Simulation summary

Task: estimate the TASK result for an In vacancy near the interface of pseudomorphic In0.5Ga0.5As on InP(001) (8.1 Å into the In0.5Ga0.5As from interface 1, at a site bonded to 4 As) (remark: one site in one model; shallow levels aren't counted; the defect moves or rebonds away from this site).
Answer: stable charge with the Fermi level at the VBM of In0.5Ga0.5As 1 e and stable charge with the Fermi level at the CBM of In0.5Ga0.5As -3 e